{"compound": "fülöppite Pb3Sb8S15", "method": "r²SCAN+rVV10", "energy of formation [eV/atom]": -0.41}
{"compound": "LaGa2Sn", "space_group": "P4/mmm", "method": "r²SCAN", "energy of formation [eV/atom]": -0.51}